Calculated properties

Q: What does r2SCAN meta-GGA give for cubic CaCdH₆Ru (space group F-43m)?
A: The net magnetic moment is 0.00 μB/atom.

Q: What does r2SCAN meta-GGA give for monoclinic Ag₇CuPd₂ (space group Pm)?
A: The bulk modulus is 121 GPa.

Task: estimate the r2SCAN meta-GGA result for rhombohedral AlB₂O₆Sc (space group R-3).
Answer: density 3.53 g/cm³, energy above competing phases 2 meV/atom and cohesive energy 6.82 eV/atom

Task: estimate the GGA-PBE result for Ba2Pt2Al (space group Immm).
Answer: formation energy -0.75 eV/atom

Task: estimate the vdW-DF-cx result for rhombohedral Cd₃H₄O₅ (space group R-3m).
Answer: calculated band gap 0.93 eV

Q: What does r2SCAN meta-GGA give for rhombohedral AgCl₃Mg (space group R-3)?
A: The calculated band gap is 3.62 eV.

Q: What does HSE (33% exact exchange) defect energies in mass action give for GaP, doped with 10^17.25 cm⁻³ Be, grown at 850 °C with anion share 0.2 (remark: an upper limit)?
A: The log10 of the compensating charge per cm³ is 12.

Task: estimate the GGA-PBE result for the (0001) face of hexagonal AsLaNi (space group P-6m2) (no spin).
Answer: surface energy 1.27 J/m2

Q: What does r2SCAN meta-GGA give for hexagonal Au₃Mg₂O₆Pa (space group P6₃/mcm)?
A: The volume is 14.1 Å³/atom.

Q: What does r2SCAN+rVV10 give for the (001) face of orthorhombic Cu₂RbSi (space group Cmmm) (another cut)?
A: The surface energy is 0.68 J/m2.

Task: estimate the r2SCAN+rVV10 result for cubic Cl₆InLiTl₂ (space group Fm-3m).
Answer: calculated band gap 3.64 eV

Task: estimate the derived from HSE06, and from the study of self-trapping (r2SCAN, with the carrier's self-interaction removed) result for trigonal BiCsO₈Rb₂V₂ (space group P-3m1).
Answer: calculated band gap less the depth of the self-trapped hole's level 2.85 eV